Simulation summary

## 1T-ZrTe₂, under uniaxial strain of +4.5% in the [1-100] direction, other dimensions fixed
HSE06+D3(BJ) results
average DOS within approximately ±0.2 eV of the Fermi level: 0.175 states/eV per atom
mean Fermi velocity ⟨vF⟩: 4.446 10⁵ m/s
strain energy per atom: 14.36 meV per atom
uniaxial stress (+ tensile, − compressive): 3.538 GPa

## Hg₃MgSe₂Te₂ (No. 160)
hybrid DFT (HSE06) results
cell volume per atom: 32 Å^3/atom

## RuIr₂Ag intermetallic (No. 156)
MS2 results
average DOS within approximately ±0.2 eV of the Fermi level: 1.156 states/eV per atom
mean Fermi velocity ⟨vF⟩: 3.394 10⁵ m/s

## magnesium cadmium oxide MgCd₄O₅ (No. 82)
DFT (r2SCAN) results
electron effective mass m*: 0.15 m₀

## magnesium cadmium sulfide MgCdS₂ (No. 122)
DFT-PBEsol results
cell volume per atom: 24 Å^3/atom

## B₄PAsSb₂ (No. 160)
v2-sregTM results
electron effective mass m*: 0.32 m₀

## Ge₄As₇N (No. 146)
vdW-DF2 results
average DOS within approximately ±0.4 eV of the Fermi level: 0.605 states/eV per atom

## ThTeF₂ (No. 59), under uniaxial strain of -2.4% in the [001] direction, other dimensions fixed
Hartree-Fock results
remark: without LO-TO splitting
highest Γ-point phonon frequency: 395 cm^-1

## MgCd₃Se₂S₂ (No. 35)
r2SCAN+D3(BJ)-ATM results
cell volume per atom: 26 Å^3/atom

## Mg2Zn2STe3 (Pmm2)
PBEsol+D3(BJ) results
E_form: -0.6 eV atom⁻¹

## Hf₃TiC₂N₂ (No. 187)
PBEsol+DMFT results
calculated electronic band gap: 0.0 eV

## Cd2Sn3O8 (C2/m)
SOGGA results
remark: doubtful
mean clamped-ion dielectric constant: 4.412
polarization-averaged long-wavelength refractive index: 2.101

## K₂Ca₂I₅Br (No. 1)
DFT (LDA) results
remark: doubtful: it includes the strain energy of another functional's geometry
ΔE_mix vs. R-3 KCaBr₃ and R-3 KCaI₃: 3.111 meV per atom

## Mg5HgO6 (P-6m2)
DFT-PBEsol results
lowest ω_opt(Γ) (< 0 if imaginary): -171.6 cm^-1
strong-absorption edge at α = 10 × 10⁴ cm⁻¹: 4.024 eV
reflectance (589 nm): 11.69 %
n(589 nm): 2.002
extinction coefficient k at 589 nm: 0.238
n(193 nm): 1.900

## HfIn₆ intermetallic (No. 225)
DFT (r2SCAN) results
calculated electronic band gap: 0.0 eV

## Mg3ZnO4 (P3m1)
rMS-RPBEl results
cell volume per atom: 12 Å^3/atom